DFT results

InAl3As4 (space group P-43m), C on As's site, an ordered alloy, with the pure elements as reservoirs by r2SCAN with HSE06 band edges (remark: not checked against measurements) => ΔHf (EF = E_VBM + Eg/2) 2.13 eV, favoured charge state with the Fermi energy at the middle of the band gap -1 e
Mg1 Se2 Zn1 (space group P-4m2, #115), Er_Zn center, an ordered alloy, with the pure elements as reservoirs by HSE06 hybrid DFT (remark: the guest's 4f shell is frozen; not checked against measurements) => ΔHf (EF = E_VBM + Eg/2) -1.95 eV, favoured charge state with the Fermi energy at the middle of the band gap 1 e, defect formation energy ΔHD,q (q = +1, EF = EV) -3.42 eV
zircon (ZrSiO4), Re_Si center, with the pure elements as reservoirs by r2SCAN with HSE06 band edges (remark: not checked against measurements) => ΔHf (EF = E_VBM + Eg/2) 7.20 eV, favoured charge state with the Fermi energy at the middle of the band gap 1 e
Al4 As1 Sb3 (space group P-43m, #215), O_Sb center, an ordered alloy, with the pure elements as reservoirs by rev-vdW-DF2 with HSE06 band edges (remark: not checked against measurements) => ΔHf (EF = E_VBM + Eg/2) -2.38 eV, favoured charge state with the Fermi energy at the middle of the band gap -1 e